Q: What does DFT-r2SCAN give for the Σ33 (714)[11-2] symmetric tilt grain boundary in bcc W?
A: The nearest-neighbour W–W spacing (minimum) is 2.46 Å.